Computed values

HSE06 run on Mg3V2O8 in Cmce (remark: doubtful: it includes the strain energy of another functional's geometry) finished: E_form = -2.69 eV/atom
HSE06 run on Ga3Al2N4P in Cm, Hg_Al defect (site 1 of 2), site fraction 1/6 finished: calculated largest gap near E_F = 0.555 eV, calculated E_LUMO − E_HOMO = 0.000 eV
HSE06 run on Ca3Mg2Ga in C2/m, Cd_Ga defect, site fraction 1/6 (remark: doubtful: it includes the strain energy of another functional's geometry) finished: substitution energy E_sub = 0.15 eV
PBEsol run on BaPtIn5 in P4/mmm, Pt_In^{0} defect (3-fold site), 28-atom supercell, referenced to the pure elements finished: E_f = 0.65 eV
HSE06 run on D4-ordered AgSbTe2, (110) facet, film thickness 12.0 Å finished: calculated smallest direct gap = 1.140 eV
PET-MAD-S 1.6+D3(BJ) (machine-learned potential) run on ZnHg2In3P3S3 in Cm finished: E_form = -0.46 eV/atom
HSE12 run on Ti2Ru4PtAl3 in R3m, (11-20) facet, film thickness 8.5 Å finished: electronic density of states near the Fermi level (within about 0.2 eV) = 0.304 states/eV per atom
PBEsol run on RuIr2Co in I-4m2, Mn substituting for Ir (site 1 of 2), 1 in 16 (remark: doubtful) finished: lattice parameter a = 3.712 Å, c = 7.468 Å, mean distance between the dopant and its 12 nearest neighbours = 2.603 Å, volumetric strain based on volume per atom = -0.534 %
optB88-vdW run on MnI4 in P-1, v_I^{0} defect (1-fold site), 30 atoms per supercell finished: net magnetic moment of the simulation cell (spin only) = 19.02 Bohr magnetons, highest spin moment of any atom = 3.726 Bohr magnetons
PBEsol run on Si2CN4 in Aea2, Ir substituting for Si, 1 in 8 (remark: doubtful: it relaxed to a cell whose proportions differ from the given one's by over 8%) finished: net magnetic moment of the simulation cell (spin only) = 1 Bohr magnetons, highest spin moment of any atom = 0.352 Bohr magnetons
r²SCAN run on HfZr5NbN7 in R3m, Hf_Zr^{0} defect (site 1 of 5), 42-atom supercell, referenced to the pure elements finished: E_f = 0.09 eV
MS1 run on SnPtS2Se2 in C2, Fe_Sn defect, site fraction 1/4 finished: net magnetic moment of the simulation cell (spin only) = 4 Bohr magnetons, highest spin moment of any atom = 3.323 Bohr magnetons
r²SCAN run on Pd3CuZn in Cmcm (remark: doubtful) finished: electronic density of states near the Fermi level (within about 0.2 eV) = 0.379 states/eV per atom
r2SCAN+rVV10 run on La3Fe2B2N3 in I4/mmm, (100) surface, 5.5 Å film finished: vacuum work function = 2.91 eV
HSE06 run on AgCu2Zn3 in P4/mmm, (110) facet, film thickness 6.0 Å (remark: doubtful: it includes the strain energy of another functional's geometry) finished: surface energy σ = 1.12 J/m²
MS1 run on Ag8Al3 in C2/m, v_Ag^{0} defect (site 2 of 4), 33 atoms per supercell finished: electronic density of states near the Fermi level (within about 0.4 eV) = 0.271 states/eV per atom
rVV10 run on SiSbSe3 in R-3, 2D form, number of layers: 1 finished: energy of cleavage = 0.35 J/m²
PBEsol run on Mg4In3 in P63/m, Cu substituting for Mg (next to 9 In and 3 Mg), 1 in 16 (remark: doubtful) finished: substitution energy E_sub = 0.67 eV
HSE06 run on AgAlSTe in I2_12_12_1 (remark: doubtful: two programs disagree under PBEsol) finished: mean atomic volume = 25.8 Å³ per atom
r2SCAN+rVV10 run on Ti3FeRh2 in P4/mmm finished: E_form = -0.61 eV/atom
LDA run on ScZrBi in I4/mmm, v_Sc^{0} defect, 30-atom supercell, referenced to the pure elements finished: E_f = 1.90 eV
AM05+SOC run on Rh2CoAl4 in P4/mmm, neutral Al-on-Co antisite, 28-atom cell finished: electronic density of states near the Fermi level (within about 0.4 eV) = 0.414 states/eV per atom, net magnetic moment of the simulation cell (spin only) = 0.987 Bohr magnetons, highest spin moment of any atom = 0.440 Bohr magnetons, largest single-atom μ_orb (magnitude) = 0.017 Bohr magnetons
r²SCAN run on Ti5TaC5 in P-1, Ta_i^{0} defect, 33 atoms per supercell finished: maximum host-atom displacement Δr_max = 1.083 Å
AM05 run on K2PdS2 in Cmc2_1, (010) facet, film thickness 17.2 Å finished: electron affinity χ = 2.61 eV
LDA run on MgAuIn in F-43m, (110) facet, film thickness 9.1 Å finished: electronic density of states near the Fermi level (within about 0.2 eV) = 0.382 states/eV per atom
HISS run on Ti5V3N2 in I4/mmm finished: bulk modulus B_0 = 214 GPa
PBEsol run on YScCu in I4mm finished: mean atomic volume = 21.5 Å³ per atom
r²SCAN run on ScHfIr2 in P4/mmm, Ag substituting for Ir, 1 in 16 finished: electronic density of states near the Fermi level (within about 0.4 eV) = 0.553 states/eV per atom
MS-PBEl run on ZrCoSi in Pnma finished: electronic density of states near the Fermi level (within about 0.4 eV) = 0.661 states/eV per atom
r²SCAN run on Ag6InGa8 in R-3, In_Ga^{0} defect (10-fold site), 30 atoms per supercell finished: average displacement of first-nearest-neighbor atoms away from the defect site = 0.086 Å, maximum host-atom displacement Δr_max = 0.208 Å
HSE06 run on Na3POS3 in Cmc2_1, H_i^{0} defect, 32 atoms per supercell finished: calculated largest gap near E_F = 1.786 eV, calculated E_LUMO − E_HOMO = 1.420 eV, net magnetic moment of the simulation cell (spin only) = 1 Bohr magnetons, highest spin moment of any atom = 0.126 Bohr magnetons
AM05 run on LaRhNiSnSb in P4/nmm, neutral Rh-on-Sb antisite, 30-atom cell finished: electronic density of states near the Fermi level (within about 0.4 eV) = 0.675 states/eV per atom